Computed values

Mg2NiPdO6 (R3) was studied in GGA-PBEsol (remark: doubtful: two programs disagree under PBEsol), where its hole eff. mass (directional harmonic avg.) equals 3.871 mₑ.
Within rev-vdW-DF2, Cu_Co in L21 TaCo2Al (1 in every 16 substituted) is found to have an average DOS within approximately ±0.4 eV of the Fermi level of 0.553 states/eV per atom, a spin polarization around the Fermi energy of -0.06 %, a total spin magnetic moment of the cell of 13.96 Bohr magnetons and a maximum spin magnetic moment on a single atom of 1.015 Bohr magnetons.
A (001)-oriented surface of IrNi2 (I4/mmm) (10.3 Å thin film) was studied in r2SCAN+rVV10, where its average DOS within approximately ±0.2 eV of the Fermi level equals 1.588 states/eV per atom.
The (10-10) surface of BaPd2Ga (R-3m) (7.6 Å film) was studied in GGA-PBEsol, where its surface formation energy equals 1.1 J/m².
Within DFT-LDA, a (010)-oriented surface of AgCuO2 (P2_1/c) (8.2 Å thin film) (remark: doubtful: it includes the strain energy of another functional's geometry) is found to have a surface formation energy of 1.3 J/m².
C_i⁰ in Ta2W3C5 (P-6m2) (relative to the pure elements, supercell of 40 atoms) was studied in MACE-MPA-0 (machine-learned potential), where its formation energy E_f equals 1.4 eV.
Nb2Si3C5 (P3m1) was studied in r2SCAN meta-GGA, where its average DOS within approximately ±0.4 eV of the Fermi level equals 0.328 states/eV per atom.
Sr3In4O9 (R32) was studied in SevenNet-0+D3(BJ) (machine-learned potential), where its volume per atom equals 15 Å³ per atom.
Within rVV10, SnPt2S4Se2 (P3m1) is found to have a calculated maximum gap around the Fermi energy of 0.237 eV and a calculated HOMO-LUMO energy gap ΔEHL of 0.237 eV.
Sc4Ru3Ga (R-3m) was studied in r2SCAN meta-GGA, where its average DOS within approximately ±0.4 eV of the Fermi level equals 0.463 states/eV per atom.
Within r2SCAN meta-GGA, Fe3Ga2Ge4 (Cmcm) (remark: doubtful) is found to have a crystal density of 7.787 g/cm^3, an average nearest-neighbor distance of 2.474 Å, a length of lattice vector a of 3.594 Å, a lattice constant b of 13.23 Å, a cell parameter along the c axis of 10.72 Å and a mean nearest-neighbour (NN) distance of germanium for a coordination number of 7 of 2.552 Å.
A (101)-oriented surface of V8Sn (I4/mmm) (5.8 Å thin film) was studied in N12, where its calculated E_gap equals 0.0 eV.